First-principles data

With DFT-r2SCAN, we obtain for indium interstitial in amorphous Si<sub>4</sub>O<sub>5</sub>N<sub>2</sub> (q = +3, ensemble mean over amorphous models, lowest-energy site in each) (remark: a learned potential made the glass) a Bader charge of In of 1.72 e and a net spin moment of 0 μB.
Calculations on Ir(CH<sub>2</sub>CHCH<sub>2</sub>)<sub>3</sub>* + O* -> Ir(CH<sub>2</sub>CHCH<sub>2</sub>)<sub>2</sub>(CH<sub>2</sub>CCH<sub>2</sub>)* + OH* on Ir (211) with r²SCAN+rVV10//rev-vdW-DF2 (remark: this method puts whole depositions too far uphill) yield a reaction energy (each species adsorbed separately) of -0.53 eV.
Calculations on the reaction Al-O + CH3OH → Al-OCH3 + H-O of one molecule with one Al-O bond in amorphous Al<sub>2</sub>O<sub>3</sub> network (at one representative 1.81 Å Al–O bond, attacked Al coordinated by 4 O, leaving O by 4 Al at 105°, 106° and 109° to that bond) with rev-vdW-DF2 on r²SCAN+rVV10 geometries (remark: not checked against measurements; a learned potential made the glass; other bonds change too; the search is unsure in glasses with a metal; includes a lasting rearrangement of the glass) yield an energy of the molecule beside the bond before it reacts (relative to the free gas and the empty glass) of 3.68 eV.
Calculations on H2O adsorbed on a full inhibitor layer of acetylacetone (enol) (bound by Hacac + OH* → C5H7O2* + H2O; 3.3 per nm²) on amorphous HfO2 with 6.7 OH per nm² (1.19 nm² cell) with transition-state theory on r²SCAN+rVV10 (remark: this method missed its lab check on layers' densities and losses; one patch of a glass that a learned potential made) yield a Arrhenius activation energy of molecular desorption (250 °C) of 0.81 eV, a log10 of the prefactor of molecular desorption in s⁻¹ (250 °C) of 16.1, a log10 of the rate constant of molecular desorption in s⁻¹ (150 °C) of 6.4, a log10 of the rate constant of molecular desorption in s⁻¹ (250 °C) of 8.3, a log10 of the rate constant of molecular desorption in s⁻¹ (350 °C) of 9.5 and a log10 of the rate constant of molecular desorption in s⁻¹ (450 °C) of 10.4.